Calculated properties

Y3ScAl8 (P3m1); DFT (r2SCAN); formation enthalpy -0.55 eV per atom
HfNb2Ga (Cmcm); DFT (r2SCAN); formation enthalpy -0.32 eV per atom
Pa₂PuRb₂Se₆ (C2/m); r2SCAN+rVV10; formation enthalpy -1.68 eV per atom
Ce₂LaRb₃Se₆ (C2/m); r2SCAN+rVV10; formation enthalpy -2.04 eV per atom
AgMgSc₂ (Fm-3m); DFT (r2SCAN); formation enthalpy -0.11 eV per atom
AgInScSn (Pmmm); DFT (r2SCAN); formation enthalpy -0.37 eV per atom
CaGa₂Ru (Pnma); DFT (r2SCAN); formation enthalpy -0.49 eV per atom
Ge₃NiY (I4mm); DFT (r2SCAN); formation enthalpy -0.50 eV per atom